Formula  Case  Theory  Remark  Impurity scattering potential for electrons (rms matrix element times cell volume) at q = 1.03 Å⁻¹ and 1.19 eV from the conduction band edge [eV Å³]
InAs (F-43m) with Ga on 6.25% of the In sites (1.1×10²¹ cm⁻³)  periodic array of neutral dopants, at the undoped r2SCAN+rVV10 lattice, no spin-orbit coupling  DFT-r2SCAN  not checked against measurements  30